DFT results

* orthorhombic SrCuInS<sub>3</sub> (Cmcm): MACE-MPA-0+D3(BJ) (machine-learned potential) bulk modulus B<sub>0</sub> 61 GPa
* monoclinic CsCdSbP<sub>2</sub> (C2/m): PET-MAD-S 1.6 (machine-learned potential) bulk modulus B<sub>0</sub> 28 GPa
* trigonal YGeTaO<sub>6</sub> (P-31m): SevenNet-l3i5 (machine-learned potential) bulk modulus B<sub>0</sub> 136 GPa
* cubic RhCoCdAl (F-43m): MACE-MPA-0 (machine-learned potential) bulk modulus B<sub>0</sub> 154 GPa
* tetragonal CdScBi (P4/nmm): MACE-MPA-0 (machine-learned potential) bulk modulus B<sub>0</sub> 42 GPa
* trigonal CsKZn<sub>2</sub>P<sub>2</sub> (P-3m1), with the lattice vectors of CsKZn<sub>2</sub>As<sub>2</sub>: r2SCAN meta-GGA bulk modulus B<sub>0</sub> 27 GPa
* tetragonal SrY<sub>3</sub>Mg<sub>4</sub> (P4/mmm): GGA-PBEsol bulk modulus B<sub>0</sub> 36 GPa
* K2TiWN4 (I-4): GGA-PBEsol bulk modulus B<sub>0</sub> 59 GPa